Simulation summary

Q: What does anisotropic Eliashberg theory in r2SCAN give for Mo2AlC MAX phase (space group P63/mmc)?
A: The superconducting temperature by anisotropic Eliashberg theory in r2SCAN, with any correction for spin-orbit coupling is 0.4 K.

Task: estimate the r2SCAN result for orthorhombic RhSi (space group Pnma).
Answer: phonon-limited resistivity at 300 K along the best direction in r2SCAN, with any correction for spin-orbit coupling 24.91 μΩ cm

Q: What does DD-r2SCANH give for tetragonal CaTiN2 (space group P4/nmm)?
A: The excess of the least direct gap over the band gap by DD-r2SCANH is 0.00 eV.

Q: What does r2SCAN, quasi-harmonic to first order give for Hf3Zr5N8 (space group P-6m2)?
A: The mean linear thermal expansion at 300 K by r2SCAN is 6.3 10⁻⁶/K, the mean linear thermal expansion from 300 to 1000 K by r2SCAN is 7.5 10⁻⁶/K, the mean Grüneisen parameter at 300 K by r2SCAN is 1.82 and the thermal pressure coefficient at 300 K by r2SCAN is 4.96 MPa/K.

Task: estimate the r2SCAN+rVV10 result for an orthorhombic Sr2ZnSbP(001) slab (space group Cmc21) (remark: may be polar).
Answer: surface energy 0.8 J/m²

Task: estimate the r2SCAN result for Sc4AsSe3 (space group R-3m) (spin-orbit: if heavy).
Answer: phonon-limited resistivity at 300 K along the best direction in r2SCAN, with any correction for spin-orbit coupling 38.37 μΩ cm, ratio of the highest to the lowest resistivity by direction in r2SCAN, with any correction for spin-orbit coupling 1.36, phonon-limited resistivity at 77 K by Ziman's formula in r2SCAN, with any correction for spin-orbit coupling 7.33 μΩ cm, rise of the phonon-limited resistivity with temperature at 300 K in r2SCAN, with any correction for spin-orbit coupling 0.355 % per K, Drude lifetime of the electrons at 300 K in r2SCAN, with any correction for spin-orbit coupling 5.9 fs and plasma energy in r2SCAN, with any correction for spin-orbit coupling 4.43 eV

Task: estimate the r2SCAN result for L21 Rh2MnSn.
Answer: largest atomic moment 4.02 μB, magnetisation 0.96 T, size of the spin polarisation at Fermi level 65 % and lead of parallel spins over the best other order 135 meV per magnetic atom
Experimentally, it has a saturation moment per atom of 0.775 μB (Heusler, 5 K).

Task: estimate the r2SCAN result for orthorhombic AgMg2InS4 (space group Pmn21) (temperature: 300).
Answer: lattice thermal conductivity along c at 300 K by the Boltzmann equation in r2SCAN 2.39 W/(m K)

Q: What does r2SCAN+rVV10 give for a tetragonal AgCuHgGeTe4(110) slab (space group I-4)?
A: The surface energy is 0.5 J/m².

Task: estimate the r2SCAN result for a monoclinic Ag2ZnGeTeS3(010) slab (space group Cm).
Answer: ionization energy 5.9 eV

Q: What does r2SCAN give for HfMoN (space group P4/nmm)?
A: The density is 12.15 g/cm³, the energy above competing phases is 35 meV/atom, the cohesive energy is 6.87 eV/atom and the states at Fermi level is 0.35 per eV per atom.

Task: estimate the TASK result for tetragonal Li2HgGeO4 (space group I-42m).
Answer: calculated excess of the least direct gap over the band gap in TASK 0.48 eV

Task: estimate the derived from AMSET without the carriers' screening of phonons (r2SCAN's bands fitted to HSE06's, with spin-orbit coupling), and from the phonons' Boltzmann equation (r2SCAN+rVV10) result for cubic MgIn2S4 (space group Fd-3m).
Answer: peak figure of merit with electrons at 600 K for the lattice scaled from 300 K 0.148

Q: What does r2SCAN give for orthorhombic Hf2GaSi (space group Amm2)?
A: The phonon-limited resistivity at 300 K is 19 μΩ cm.

Q: What does r2SCAN give for ScAlN2 (space group Pna21)?
A: The volume is 12 Å³ per atom.

Q: What does r2SCAN give for trigonal Ca4Bi2O9 (space group P-3c1)?
A: The lattice thermal conductivity in its best direction at 300 K by the Boltzmann equation in r2SCAN is 6.07 W/(m K).

Q: What does r2SCAN give for rhombohedral La2Pd15In2 (space group R-3m)?
A: The formation energy is -0.5 eV per atom.

Task: estimate the HSE06 result for chalcopyrite CdSiP2.
Answer: calculated least direct gap 2.02 eV, calculated band gap with spin-orbit coupling 2.02 eV, density 3.96 g/cm³ and energy above competing phases -102 meV/atom
Experimentally, it has a smallest direct gap of 2.71 eV (300 K, reflectance spectra), a band gap of 2.2 eV (chalcopyrite, 0 K) and a density of 4 g/cm³ (chalcopyrite).

Task: estimate the r2SCAN result for orthorhombic Tl3P11 (space group Pbcn).
Answer: formation energy 0.0 eV per atom

Q: What does GW (G0W0@r2SCAN) give for monoclinic Ag2ZrTe3 (space group C2/m) (start: r²SCAN)?
A: The calculated band gap is 0.9 eV.

Q: What does HSE06 give for orthorhombic AlAsO3 (space group Pnma)?
A: The calculated band gap is 4.8 eV.

Q: What does r2SCAN give for an orthorhombic PrIrIn2(010) slab (space group Cmcm)?
A: The work function is 3.1 eV.

Task: estimate the r2SCAN+rVV10 result for a hexagonal W5N6(11-23) slab (space group P63/mcm).
Answer: work function 4.3 eV

Q: What does r2SCAN give for tetragonal Y4Al2O (space group I4/mmm)?
A: The formation energy is -1.1 eV per atom.

Task: estimate the r2SCAN result for trigonal Sc5NbRu6 (space group P-3m1).
Answer: spin polarisation of the current, negative for the minority spin 0.00 %, lowest plasma frequency of any direction 5.20 eV, highest plasma frequency of any direction 5.70 eV, resistivity times mean free path 10.5 10⁻¹⁶ Ω m², resistivity times mean free path, along the best axis 10.1 10⁻¹⁶ Ω m² and resistivity times mean free path, along the worst axis 10.8 10⁻¹⁶ Ω m²

Q: What does DD-RSH-CAM with spin-orbit coupling give for rhombohedral LaY3S6 (space group R-3)?
A: The calculated band gap is 4.0 eV.

Q: What does r2SCAN give for triclinic Ba3Ga4O9 (space group P-1)?
A: The electronic permittivity by r2SCAN is 3.23.

Q: What does Boltzmann equation in r2SCAN, with S's mass set to 79 give for HgBeS2 (space group I-42d) (temperature: 300, mass of: S, mass: 79.0)?
A: The share of the lattice thermal conductivity that is tunnelling between modes at 300 K by the Boltzmann equation in r2SCAN, with one element's mass changed is 8.00 %, the share of the heat-carrying phonons' scattering that is by four-phonon collisions at 300 K by the Boltzmann equation in r2SCAN, with one element's mass changed is 22.0 %, the free path beyond which half of the heat is carried at 300 K by the Boltzmann equation in r2SCAN, with one element's mass changed is 56.4 nm, the lattice thermal conductivity along a at 300 K by the Boltzmann equation in r2SCAN, with one element's mass changed is 1.97 W/(m K), the lattice thermal conductivity along b at 300 K by the Boltzmann equation in r2SCAN, with one element's mass changed is 1.97 W/(m K) and the lattice thermal conductivity along c at 300 K by the Boltzmann equation in r2SCAN, with one element's mass changed is 1.59 W/(m K).

Task: estimate the PBEsol, with independent particles result for BiPdSe (space group P213) (gap: HSE06).
Answer: thickness for an optical density of 3 at 193 nm 61 nm, film's refractive index n at 193 nm 1.51 and film's extinction coefficient k at 193 nm 1.79

Q: What does HSE06+D3 give for trigonal Tl2Se (space group P-3m1)?
A: The magnetic moment is 0.0 μB per atom.

Q: What does r2SCAN give for trigonal Cd3Te2S (space group P3m1)?
A: The shear modulus is 15 GPa and the Young's modulus is 40 GPa.

Task: estimate the r2SCAN result for rhombohedral ZnSnF6 (space group R-3).
Answer: lattice thermal conductivity in its best direction at 300 K by the Boltzmann equation in r2SCAN 6.62 W/(m K)